Simulation summary

AM05 predicts that IrPt6Ag3 intermetallic in P3m1, No. 156 (remark: doubtful: it includes the strain energy of another functional's geometry) has a formation enthalpy of 0.06 eV atom⁻¹.
Measurements on unstrained Se0.5Te0.5 (alloy, P3121) find an optical gap of 0.75 eV (approximate, nominal composition, optical absorption). HSE06+D3 predicts that TeSe in P1, No. 1 (-1% [100] uniaxial strain) has a calculated energy gap of 1.37 eV.
DFT-PBEsol predicts that NbMoCN in P4/mmm, No. 123 has a density of 8.570 g/cm^3, a mean nearest-neighbour distance of 2.162 angstrom, a cell parameter a of 3.103 angstrom, a lattice constant c of 4.325 angstrom and a Mo-site bond length averaged over the 6 nearest neighbours of 2.183 angstrom.
DFT (r2SCAN) predicts that Ga3Te4 in C2/m has a formation enthalpy of -0.25 eV atom⁻¹.
PBE+U predicts that barium nickel hafnium oxide (BaNi2HfO6) in R-3c, No. 167 has a largest on-site spin moment of 1.450 μB.
WC predicts that NbGeC2 in P3m1, No. 156 (remark: doubtful: it includes the strain energy of another functional's geometry) has a formation enthalpy of 0.30 eV atom⁻¹.
PET-OMat-S (machine-learned potential) gives Cu2AgPTe4 in P1, No. 1 a cell volume per atom of 27.5 A^3/atom.
DFT (LDA) gives h-BN in P63/mmc (-2.4% uniaxial strain along [1-100]) an energy relative to the unstrained structure of 14.03 meV atom⁻¹ and a uniaxial stress (tension positive) of -21.40 GPa.
hybrid DFT (HSE06) gives Sc2AuAl intermetallic in P4/mmm, No. 123 (using the Sc2AuIn cell parameters) a calculated energy gap of 0.00 eV.
MS0 gives Pt2Ti2Se7Te in P3m1, No. 156 (using the Zr2Pt2Se7Te cell parameters) a D(E) averaged from about 0.4 eV below to about 0.4 eV above EF of 0.386 states/eV per atom.
DFT (r2SCAN) gives Pd6Cd intermetallic in R-3, No. 148 (using the Pd6In cell parameters) a mean nearest-neighbour distance of 2.684 angstrom and a Cd-site bond length averaged over the 8 nearest neighbours of 2.775 angstrom.
PBEsol+DMFT gives MoHf2Se4Te2 in P-6m2, No. 187 a calculated energy gap of 0.00 eV.
DFT-PBEsol gives CdSr2GeN in P2_1/m, No. 11 a D(E) averaged from about 0.2 eV below to about 0.2 eV above EF of 0.452 states/eV per atom.
DFT-PBEsol predicts that Al in Ia-3, No. 206 has a D(E) averaged from about 0.2 eV below to about 0.2 eV above EF of 0.650 states/eV per atom.
hybrid DFT (HSE06) gives Sn4H8N2S2 in C2/c, No. 15 an electron effective mass m* of 0.65 m_0.
DFT (r2SCAN) gives scandium selenide (ScSe4) in P4/mcc, No. 124 a formation enthalpy of -0.85 eV atom⁻¹.
hybrid DFT (HSE06) gives MoPd7 in I4/mmm a formation enthalpy of -0.10 eV atom⁻¹.
hybrid DFT (HSE06) gives V3Ag2 intermetallic in I4/mmm, No. 139 a formation enthalpy of 0.17 eV atom⁻¹.
DFT (r2SCAN) predicts that TaSi2C3 in P3m1, No. 156 (under 6 GPa) has a D(E) averaged from about 0.4 eV below to about 0.4 eV above EF of 0.177 states/eV per atom.
WC predicts that RuNi2Pt2Pd in P4/mmm (+1% biaxial strain in the (001) plane) has a D(E) averaged from about 0.2 eV below to about 0.2 eV above EF of 1.544 states/eV per atom, a degree of spin polarisation around EF of -38.38 % and a largest on-site spin moment of 0.550 μB.
DFT (r2SCAN) predicts that scandium rhodium iridium germanide (Sc3RhIr2Ge3) in Amm2, No. 38 (using the Sc3RhCo2Ge3 cell parameters) has a calculated energy gap of 0.00 eV.
DFT (r2SCAN) predicts that Cu3AsS4 in Pmc21 has a D(E) averaged from about 0.4 eV below to about 0.4 eV above EF of 0.628 states/eV per atom and an energy per atom referenced to the Pmn21 atomic arrangement of 70.90 meV atom⁻¹.
SevenNet-0 (machine-learned potential) gives hafnium silver fluoride (HfAgF6) in R-3, No. 148 a C11 of 8.95 GPa, a C12 of 4.38 GPa, a C13 of 7.94 GPa, a C33 of 28.94 GPa and a C44 of -0.12 GPa.
HSE06+D3(BJ) predicts that C2As2F12N2Te4 in P2_1/c, No. 14 (under 4 GPa) has a lowest ω_opt(Γ) (< 0 if imaginary) of 24.53 cm^-1.
optPBE-vdW gives La4Rh4AlIn in C2/m a D(E) averaged from about 0.2 eV below to about 0.2 eV above EF of 0.829 states/eV per atom.
MACE-MPA-0+D3(BJ) (machine-learned potential) gives Sn2HfS4Se2 in P-3m1, No. 164 a lowest ω_opt(Γ) (< 0 if imaginary) of 18.81 cm^-1.
PET-MAD-S 1.6 (machine-learned potential) predicts that IrCuHgGa in I-4m2 (remark: doubtful: it relaxed to a cell whose proportions differ from the given one's by over 8%) has a lowest ω_opt(Γ) (< 0 if imaginary) of 96.51 cm^-1.
MS0 gives Nb2Ga in I4/mmm a D(E) averaged from about 0.2 eV below to about 0.2 eV above EF of 0.956 states/eV per atom and a mean Fermi speed of 2.787 10⁵ m/s.
HSE06+D3(BJ) predicts that C6H9N3S2 in P2_1, No. 4 (ε_biax = +1.2% in the (001) plane) has an electron effective mass m* of 2.34 m_0.
rSCAN predicts that magnesium silver gallium selenide (MgAgGaSe3) in Cm, No. 8 (remark: doubtful: it includes the strain energy of another functional's geometry) has a formation enthalpy of -0.82 eV atom⁻¹.
TPSS predicts that MoSi7C8 in P3m1 has a D(E) averaged from about 0.4 eV below to about 0.4 eV above EF of 0.121 states/eV per atom.
revM06 gives Na3Sr3Sb2Bi in P-62m, No. 189 a calculated smallest direct gap of 2.590 eV.